Formula	Symmetry	Case	Theory	Result
TaC	-	(110) film, about 8 Å thick	r2SCAN meta-GGA	average DOS within approximately ±0.2 eV of the Fermi level 0.267 states/eV per atom
MnP-type NiSi	Pnma, No. 62	(001) face, 5.5-Å-thick slab	DFT (PBEsol)	average DOS within approximately ±0.2 eV of the Fermi level 0.588 states/eV per atom
Ti2Pd3	Cmcm	(001) surface, 4.6 Å film	r2SCAN meta-GGA	average DOS within approximately ±0.2 eV of the Fermi level 0.831 states/eV per atom
CdSiAs2	R3m, No. 160	-	DFT (PBE)	average DOS within approximately ±0.2 eV of the Fermi level 0.297 states/eV per atom; mean Fermi velocity ⟨v_F⟩ 3.675 10⁵ m/s
η2-CuAl	C2/m, No. 12	-	r2SCAN meta-GGA	average DOS within approximately ±0.2 eV of the Fermi level 0.196 states/eV per atom
rock-salt ZrN	-	(001) face, 11.4-Å-thick slab	DFT (PBEsol)	average DOS within approximately ±0.2 eV of the Fermi level 0.330 states/eV per atom
TaN	P-6m2, No. 187	(11-20) face, 4.4-Å-thick slab	DFT-LDA	average DOS within approximately ±0.2 eV of the Fermi level 0.983 states/eV per atom
Sn4Ni3	C2/m, No. 12	-	PW91	average DOS within approximately ±0.2 eV of the Fermi level 0.443 states/eV per atom